Simulation summary

Cu$_3$Mo$_2$O$_8$(OH)$_2$ (No. 14)
functional: r²SCAN
single-crystal elastic constant C11: 74.4 GPa
single-crystal elastic constant C12: 43.5 GPa
single-crystal elastic constant C13: 28.8 GPa
single-crystal elastic constant C22: 133 GPa
single-crystal elastic constant C23: 37.1 GPa
single-crystal elastic constant C33: 87.0 GPa

Mg$_8$V$_5$O$_{16}$ (No. 1)
functional: r2SCAN+U
single-crystal elastic constant C24: 15.0 GPa
single-crystal elastic constant C25: -2.7 GPa
single-crystal elastic constant C26: 4.4 GPa
single-crystal elastic constant C34: 5.6 GPa
single-crystal elastic constant C35: -0.6 GPa
single-crystal elastic constant C36: -4.8 GPa

YAgO$_2$ (No. 166)
functional: r²SCAN
single-crystal elastic constant C11: 179 GPa
single-crystal elastic constant C12: 62.3 GPa
single-crystal elastic constant C13: 78.8 GPa
single-crystal elastic constant C33: 265 GPa
single-crystal elastic constant C44: 9.6 GPa
single-crystal elastic constant C14: -1.2 GPa

Mg$_3$FeAl$_8$Si$_{10}$O$_{36}$ (No. 5)
functional: r2SCAN+U
single-crystal elastic constant C11: 212 GPa
single-crystal elastic constant C12: 101 GPa
single-crystal elastic constant C13: 98.2 GPa
single-crystal elastic constant C22: 220 GPa
single-crystal elastic constant C23: 93.4 GPa
single-crystal elastic constant C33: 184 GPa

Mg$_2$Al$_3$MoS$_8$ (No. 166)
functional: r²SCAN
single-crystal elastic constant C11: 145 GPa
single-crystal elastic constant C12: 57.2 GPa
single-crystal elastic constant C13: 53.0 GPa
single-crystal elastic constant C33: 166 GPa
single-crystal elastic constant C44: 32.5 GPa
single-crystal elastic constant C14: 15.6 GPa

K2FeP2S6 (P21/c)
functional: r²SCAN
single-crystal elastic constant C11: 81.4 GPa
single-crystal elastic constant C12: 10.3 GPa
single-crystal elastic constant C13: 10.2 GPa
single-crystal elastic constant C22: 26.0 GPa
single-crystal elastic constant C23: 10.5 GPa
single-crystal elastic constant C33: 18.3 GPa

SrIrIn$_6$ (No. 51)
functional: r²SCAN
single-crystal elastic constant C44: 27.0 GPa
single-crystal elastic constant C55: 28.9 GPa
single-crystal elastic constant C66: 37.6 GPa

Ba$_2$RuIrGa$_6$ (No. 225)
functional: r²SCAN
single-crystal elastic constant C11: 208 GPa
single-crystal elastic constant C12: 22.1 GPa
single-crystal elastic constant C44: 29.4 GPa

SmCo4B (P6/mmm)
functional: r²SCAN
single-crystal elastic constant C11: 251 GPa
single-crystal elastic constant C12: 116 GPa
single-crystal elastic constant C13: 105 GPa
single-crystal elastic constant C33: 304 GPa
single-crystal elastic constant C44: 73.8 GPa

P (No. 53)
functional: r2SCAN+rVV10
remark: elastically unstable
single-crystal elastic constant C11: 202 GPa
single-crystal elastic constant C12: -6.0 GPa
single-crystal elastic constant C13: 36.3 GPa
single-crystal elastic constant C22: 41.1 GPa
single-crystal elastic constant C23: -12.5 GPa
single-crystal elastic constant C33: 47.5 GPa

VNi$_{12}$Sn$_3$ (No. 123)
functional: r²SCAN
single-crystal elastic constant C11: 291 GPa
single-crystal elastic constant C12: 149 GPa
single-crystal elastic constant C13: 153 GPa
single-crystal elastic constant C33: 284 GPa
single-crystal elastic constant C44: 113 GPa
single-crystal elastic constant C66: 115 GPa

ZrIr$_4$Sn$_6$ (No. 121)
functional: r²SCAN
single-crystal elastic constant C11: 225 GPa
single-crystal elastic constant C12: 97.1 GPa
single-crystal elastic constant C13: 97.2 GPa
single-crystal elastic constant C33: 245 GPa
single-crystal elastic constant C44: 53.8 GPa
single-crystal elastic constant C66: 39.5 GPa

Mg$_4$Au$_5$Al (No. 123)
functional: r²SCAN
single-crystal elastic constant C11: 121 GPa
single-crystal elastic constant C12: 88.8 GPa
single-crystal elastic constant C13: 89.3 GPa
single-crystal elastic constant C33: 118 GPa
single-crystal elastic constant C44: 55.7 GPa
single-crystal elastic constant C66: 52.9 GPa

Ti4VFe3 (P4/mmm)
functional: r²SCAN
single-crystal elastic constant C11: 331 GPa
single-crystal elastic constant C12: 72.5 GPa
single-crystal elastic constant C13: 101 GPa
single-crystal elastic constant C33: 322 GPa
single-crystal elastic constant C44: 82.4 GPa
single-crystal elastic constant C66: 76.9 GPa

Pd$_5$AgAu$_6$ (No. 65)
functional: r²SCAN
single-crystal elastic constant C44: 66.2 GPa
single-crystal elastic constant C55: 63.5 GPa
single-crystal elastic constant C66: 45.3 GPa

MnF$_4$ (No. 14)
functional: r2SCAN+U+rVV10
single-crystal elastic constant C46: -1.1 GPa

Sr$_2$MgIn$_3$Sn$_4$ (No. 115)
functional: r²SCAN
single-crystal elastic constant C11: 50.5 GPa
single-crystal elastic constant C12: 44.0 GPa
single-crystal elastic constant C13: 31.3 GPa
single-crystal elastic constant C33: 59.3 GPa
single-crystal elastic constant C44: 5.5 GPa
single-crystal elastic constant C66: 3.4 GPa

CaPd$_3$P (No. 41)
functional: r²SCAN
single-crystal elastic constant C11: 181 GPa
single-crystal elastic constant C12: 87.2 GPa
single-crystal elastic constant C13: 63.0 GPa
single-crystal elastic constant C22: 173 GPa
single-crystal elastic constant C23: 75.0 GPa
single-crystal elastic constant C33: 176 GPa

Rh$_2$ZnGa (No. 123)
functional: r²SCAN
single-crystal elastic constant C11: 314 GPa
single-crystal elastic constant C12: 156 GPa
single-crystal elastic constant C13: 154 GPa
single-crystal elastic constant C33: 304 GPa
single-crystal elastic constant C44: 108 GPa
single-crystal elastic constant C66: 108 GPa

RbCe(SO$_4$)$_2$·H$_2$O (No. 14)
functional: r2SCAN+U
single-crystal elastic constant C44: 20.0 GPa
single-crystal elastic constant C55: 23.5 GPa
single-crystal elastic constant C66: 17.8 GPa
single-crystal elastic constant C15: 4.3 GPa
single-crystal elastic constant C25: 7.7 GPa
single-crystal elastic constant C35: 7.8 GPa

C$_{11}$H$_9$CuN$_2$O$_6$P (No. 2)
functional: r2SCAN+rVV10
single-crystal elastic constant C24: 6.3 GPa
single-crystal elastic constant C25: -1.5 GPa
single-crystal elastic constant C26: -10.0 GPa
single-crystal elastic constant C34: 18.3 GPa
single-crystal elastic constant C35: -0.4 GPa
single-crystal elastic constant C36: -3.6 GPa

ZrPd6Si4 (P-6m2)
functional: r²SCAN
single-crystal elastic constant C11: 260 GPa
single-crystal elastic constant C12: 145 GPa
single-crystal elastic constant C13: 152 GPa
single-crystal elastic constant C33: 249 GPa
single-crystal elastic constant C44: 74.9 GPa

Sc3Rh4P4 (Immm)
functional: r²SCAN
single-crystal elastic constant C44: 86.0 GPa
single-crystal elastic constant C55: 83.6 GPa
single-crystal elastic constant C66: 82.7 GPa

Sr$_4$Pd$_2$In$_3$ (No. 12)
functional: r²SCAN
single-crystal elastic constant C11: 39.5 GPa
single-crystal elastic constant C12: 32.7 GPa
single-crystal elastic constant C13: 18.6 GPa
single-crystal elastic constant C22: 62.4 GPa
single-crystal elastic constant C23: 28.4 GPa
single-crystal elastic constant C33: 48.8 GPa